DFT results

Cs3RbCl4 in Cmmm, Cmmm order with 42% unlike pairs by PET-OMat-S (machine-learned potential) => E_rel (reference: Cmmm ordering, 33% unlike pairs) 0.686 meV per atom